crystal & theory & permittivity at 633 nm (ε1) & permittivity at 633 nm (ε2) \\
\hline
rock salt dysprosium monoselenide & r2SCAN meta-GGA & -6.1 & 2.0 \\